With r2SCAN+rVV10, we obtain for a free-standing (001) film of 6 cation layers cut from polar orthorhombic (Pca21) ZrO2 (polar axis c, 1×2 cell, with 2 × (OH⁻ added on the positive face and H⁺ added on the negative face), doped with 1 Si for Zr per 53 Å² cell, dopants in the outermost cation layer at the polarization's negative face) (remark: not checked against measurements) a mean doping-induced bond-vector change in cation layer 1 from the positive polar face of 0.00 Å, a mean doping-induced bond-vector change in cation layer 2 from the positive polar face of 0.01 Å, a mean doping-induced bond-vector change in cation layer 3 from the positive polar face of 0.02 Å, a mean doping-induced bond-vector change in cation layer 4 from the positive polar face of 0.06 Å, a mean doping-induced bond-vector change in cation layer 5 from the positive polar face of 0.23 Å and a mean doping-induced bond-vector change in cation layer 6 from the positive polar face of 0.47 Å.
With r2SCAN+rVV10, we obtain for a free-standing (010) film of 6 cation layers cut from polar orthorhombic (Pca21) HfO2 (polar axis c, 2×1 cell, bare, doped with 1 Si for Hf per 53 Å² cell, dopants in the outermost cation layer at the face with the higher vacuum level before doping) (remark: not checked against measurements) a mean change on doping in the bond vectors of cation layer 1, counted from the face with the higher vacuum level before doping of 0.44 Å, a mean change on doping in the bond vectors of cation layer 2, counted from the face with the higher vacuum level before doping of 0.23 Å, a mean change on doping in the bond vectors of cation layer 3, counted from the face with the higher vacuum level before doping of 0.06 Å, a mean change on doping in the bond vectors of cation layer 4, counted from the face with the higher vacuum level before doping of 0.02 Å, a mean change on doping in the bond vectors of cation layer 5, counted from the face with the higher vacuum level before doping of 0.01 Å and a mean change on doping in the bond vectors of cation layer 6, counted from the face with the higher vacuum level before doping of 0.01 Å.
Calculations on I41/amd TiO2 (anatase) as a freestanding (101) slab 6 cation layers thick (p(2×1), clean surfaces, 1 Si on Ti sites per 39 Å², dopants in the top cation layer) with r2SCAN+rVV10 (remark: not checked against measurements) yield a layer-resolved mean bond-vector change on doping, cation layer 1 from the dopant side of 0.15 Å, a layer-resolved mean bond-vector change on doping, cation layer 2 from the dopant side of 0.04 Å, a layer-resolved mean bond-vector change on doping, cation layer 3 from the dopant side of 0.01 Å, a layer-resolved mean bond-vector change on doping, cation layer 4 from the dopant side of 0.00 Å, a layer-resolved mean bond-vector change on doping, cation layer 5 from the dopant side of 0.00 Å and a layer-resolved mean bond-vector change on doping, cation layer 6 from the dopant side of 0.00 Å.
With r2SCAN+rVV10, we obtain for a t-Hf0.5Zr0.5O2 (101) slab in vacuum (P42/nmc, 6 cation layers) (indexed on a 3.6 × 3.6 × 5.2 Å cell, Hf/Zr in alternating planes, bare, 1 Ca_Hf + 1 V_O per 45 Å² cell, dopants in the middle layers) (remark: not checked against measurements; the doped film is only metastable) an average bond-vector distortion on doping, cation layer 1 from the surface, two-face average of 0.21 Å, an average bond-vector distortion on doping, cation layer 2 from the surface, two-face average of 0.29 Å and an average bond-vector distortion on doping, cation layer 3 from the surface, two-face average of 0.27 Å.
With r2SCAN+rVV10, we obtain for a free-standing (111) slab of monoclinic (P21/c) Hf0.5Zr0.5O2 with 6 cation layers (Hf–Zr alternating planes, no adsorbates, 2 Y_Hf + 1 V_O / 49 Å², dopants in cation layer 2 counted from the surface) (remark: not checked against measurements) a layer-resolved mean bond-vector change on doping, cation layer 1 from the dopant side of 0.44 Å, a layer-resolved mean bond-vector change on doping, cation layer 2 from the dopant side of 0.37 Å, a layer-resolved mean bond-vector change on doping, cation layer 3 from the dopant side of 0.16 Å, a layer-resolved mean bond-vector change on doping, cation layer 4 from the dopant side of 0.08 Å, a layer-resolved mean bond-vector change on doping, cation layer 5 from the dopant side of 0.03 Å and a layer-resolved mean bond-vector change on doping, cation layer 6 from the dopant side of 0.02 Å.
With r2SCAN+rVV10, we obtain for a free-standing (-111) slab of monoclinic (P21/c) HfO2 with 6 cation layers (2×1 in-plane supercell, bare slab, 2 La replacing Hf plus 1 O vacancy in a 87 Å² cell, dopants in the topmost cation layer) (remark: not checked against measurements) a layer-resolved mean bond-vector change on doping, cation layer 1 from the dopant side of 0.35 Å, a layer-resolved mean bond-vector change on doping, cation layer 2 from the dopant side of 0.08 Å, a layer-resolved mean bond-vector change on doping, cation layer 3 from the dopant side of 0.02 Å, a layer-resolved mean bond-vector change on doping, cation layer 4 from the dopant side of 0.01 Å, a layer-resolved mean bond-vector change on doping, cation layer 5 from the dopant side of 0.00 Å and a layer-resolved mean bond-vector change on doping, cation layer 6 from the dopant side of 0.00 Å.
With r2SCAN+rVV10, we obtain for a vacuum-separated HfO2 (001) slab containing 6 cation planes and constructed from the antipolar orthorhombic structure (space group Pbca) (indexed on a 10.0 × 5.2 × 5.0 Å cell, bare, doped with 2 N for O and 1 O vacancy per 52 Å² cell, dopants in the second cation layer) (remark: not checked against measurements; includes a move of the O vacancy to the surface) a layer-resolved mean bond-vector change on doping, cation layer 1 from the dopant side of 0.33 Å, a layer-resolved mean bond-vector change on doping, cation layer 2 from the dopant side of 0.41 Å, a layer-resolved mean bond-vector change on doping, cation layer 3 from the dopant side of 0.17 Å, a layer-resolved mean bond-vector change on doping, cation layer 4 from the dopant side of 0.04 Å, a layer-resolved mean bond-vector change on doping, cation layer 5 from the dopant side of 0.02 Å and a layer-resolved mean bond-vector change on doping, cation layer 6 from the dopant side of 0.01 Å.
With r2SCAN+rVV10, we obtain for a (0001)-cut slab of B4 (wurtzite, P63mc) GaN with 7 cationic layers and vacuum on both sides (2 × 2, OH⁻ and H⁺ adsorbed on the positive and negative faces respectively, 3 of each per cell, 1 Sc for Ga per 35 Å² cell in the middle layers) (remark: not checked against measurements) a mean doping-induced bond-vector change in cation layer 1 from the positive polar face of 0.01 Å, a mean doping-induced bond-vector change in cation layer 2 from the positive polar face of 0.01 Å, a mean doping-induced bond-vector change in cation layer 3 from the positive polar face of 0.03 Å, a mean doping-induced bond-vector change in cation layer 4 from the positive polar face of 0.06 Å, a mean doping-induced bond-vector change in cation layer 5 from the positive polar face of 0.03 Å and a mean doping-induced bond-vector change in cation layer 6 from the positive polar face of 0.01 Å.
With r2SCAN+rVV10, we obtain for a free-standing (-111) film of 6 cation layers cut from monoclinic (P21/c) Hf0.5Zr0.5O2 (Hf and Zr in alternate planes, bare, doped with 1 Zn for Hf and 1 O vacancy per 44 Å² cell, dopants in the second cation layer) (remark: not checked against measurements) a layer-resolved mean bond-vector change on doping, cation layer 1 from the dopant side of 0.86 Å, a layer-resolved mean bond-vector change on doping, cation layer 2 from the dopant side of 0.50 Å, a layer-resolved mean bond-vector change on doping, cation layer 3 from the dopant side of 0.20 Å, a layer-resolved mean bond-vector change on doping, cation layer 4 from the dopant side of 0.09 Å, a layer-resolved mean bond-vector change on doping, cation layer 5 from the dopant side of 0.05 Å and a layer-resolved mean bond-vector change on doping, cation layer 6 from the dopant side of 0.03 Å.
Calculations on an unsupported (100) nanosheet comprising 6 cationic layers of orthorhombic Pca21-HfO2 (Ps ∥ c, 1×2 supercell, clean faces, 1 Zr-for-Hf substitution(s) per 51 Å², located in the surface cation layer) with r2SCAN+rVV10 (remark: not checked against measurements) yield a layer-resolved mean bond-vector change on doping, cation layer 1 from the dopant side of 0.02 Å, a layer-resolved mean bond-vector change on doping, cation layer 2 from the dopant side of 0.01 Å, a layer-resolved mean bond-vector change on doping, cation layer 3 from the dopant side of 0.01 Å, a layer-resolved mean bond-vector change on doping, cation layer 4 from the dopant side of 0.01 Å, a layer-resolved mean bond-vector change on doping, cation layer 5 from the dopant side of 0.01 Å and a layer-resolved mean bond-vector change on doping, cation layer 6 from the dopant side of 0.00 Å.
With r2SCAN+rVV10, we obtain for an isolated slab of 6 cation layers cleaved from bulk rutile TiO2 (P42/mnm) along the (110) plane (p(2×1), clean surfaces, 1 substitutional Al at Ti sites with 1 F at O sites per 38 Å² cell, dopants in the second cation layer from the surface) (remark: not checked against measurements) a layer-resolved mean bond-vector change on doping, cation layer 1 from the dopant side of 0.06 Å, a layer-resolved mean bond-vector change on doping, cation layer 2 from the dopant side of 0.13 Å, a layer-resolved mean bond-vector change on doping, cation layer 3 from the dopant side of 0.07 Å, a layer-resolved mean bond-vector change on doping, cation layer 4 from the dopant side of 0.04 Å, a layer-resolved mean bond-vector change on doping, cation layer 5 from the dopant side of 0.02 Å and a layer-resolved mean bond-vector change on doping, cation layer 6 from the dopant side of 0.01 Å.
With r2SCAN+rVV10, we obtain for a (10-10)-cut slab of B4 (wurtzite, P63mc) AlN with 6 cationic layers and vacuum on both sides (p(3×2), clean surfaces, 1 Y on Al sites per 92 Å², dopants in the top cation layer) (remark: not checked against measurements) a layer-resolved mean bond-vector change on doping, cation layer 1 from the dopant side of 0.10 Å, a layer-resolved mean bond-vector change on doping, cation layer 2 from the dopant side of 0.02 Å, a layer-resolved mean bond-vector change on doping, cation layer 3 from the dopant side of 0.00 Å, a layer-resolved mean bond-vector change on doping, cation layer 4 from the dopant side of 0.00 Å, a layer-resolved mean bond-vector change on doping, cation layer 5 from the dopant side of 0.00 Å and a layer-resolved mean bond-vector change on doping, cation layer 6 from the dopant side of 0.00 Å.
With r2SCAN+rVV10, we obtain for an unsupported (111) nanosheet comprising 6 cationic layers of orthorhombic Pca21-Hf0.5Zr0.5O2 (polar axis c, Hf and Zr in alternate planes, with 1 × (OH⁻ added on the positive face and H⁺ added on the negative face), doped with 1 Sr for Hf and 1 O vacancy per 45 Å² cell, dopants in the outermost cation layer at the polarization's negative face) (remark: not checked against measurements; includes a lasting rearrangement of the host) a mean doping-induced bond-vector change in cation layer 1 from the positive polar face of 0.00 Å, a mean doping-induced bond-vector change in cation layer 2 from the positive polar face of 0.00 Å, a mean doping-induced bond-vector change in cation layer 3 from the positive polar face of 0.01 Å, a mean doping-induced bond-vector change in cation layer 4 from the positive polar face of 0.03 Å, a mean doping-induced bond-vector change in cation layer 5 from the positive polar face of 0.12 Å and a mean doping-induced bond-vector change in cation layer 6 from the positive polar face of 0.69 Å.
With r2SCAN+rVV10, we obtain for a free-standing (010) film of 6 cation layers cut from polar orthorhombic (Pca21) ZrO2 (polar axis c, 2×1 cell, bare, doped with 1 Ge for Zr per 54 Å² cell, dopants in the outermost cation layer) (remark: not checked against measurements) a layer-resolved mean bond-vector change on doping, cation layer 1 from the dopant side of 0.17 Å, a layer-resolved mean bond-vector change on doping, cation layer 2 from the dopant side of 0.13 Å, a layer-resolved mean bond-vector change on doping, cation layer 3 from the dopant side of 0.04 Å, a layer-resolved mean bond-vector change on doping, cation layer 4 from the dopant side of 0.02 Å, a layer-resolved mean bond-vector change on doping, cation layer 5 from the dopant side of 0.01 Å and a layer-resolved mean bond-vector change on doping, cation layer 6 from the dopant side of 0.00 Å.
Calculations on a free-standing (-111) film of 6 cation layers cut from monoclinic (P21/c) Hf0.5Zr0.5O2 (Hf and Zr in alternate planes, bare, doped with 1 La for Hf and 1 interstitial H per 44 Å² cell, dopants in the outermost cation layer) with r2SCAN+rVV10 (remark: not checked against measurements) yield a layer-resolved mean bond-vector change on doping, cation layer 1 from the dopant side of 0.29 Å, a layer-resolved mean bond-vector change on doping, cation layer 2 from the dopant side of 0.07 Å, a layer-resolved mean bond-vector change on doping, cation layer 3 from the dopant side of 0.02 Å, a layer-resolved mean bond-vector change on doping, cation layer 4 from the dopant side of 0.01 Å, a layer-resolved mean bond-vector change on doping, cation layer 5 from the dopant side of 0.00 Å and a layer-resolved mean bond-vector change on doping, cation layer 6 from the dopant side of 0.00 Å.
With r2SCAN+rVV10, we obtain for a free-standing (101) film of 6 cation layers cut from tetragonal (P42/nmc) ZrO2 (indexed on a 3.6 × 3.6 × 5.2 Å cell, with 2 H2O taken up on each face, doped with 1 Sr for Zr and 1 O vacancy per 45 Å² cell, dopants in the outermost cation layer) (remark: not checked against measurements) a layer-resolved mean bond-vector change on doping, cation layer 1 from the dopant side of 0.41 Å, a layer-resolved mean bond-vector change on doping, cation layer 2 from the dopant side of 0.11 Å, a layer-resolved mean bond-vector change on doping, cation layer 3 from the dopant side of 0.04 Å, a layer-resolved mean bond-vector change on doping, cation layer 4 from the dopant side of 0.01 Å, a layer-resolved mean bond-vector change on doping, cation layer 5 from the dopant side of 0.01 Å and a layer-resolved mean bond-vector change on doping, cation layer 6 from the dopant side of 0.00 Å.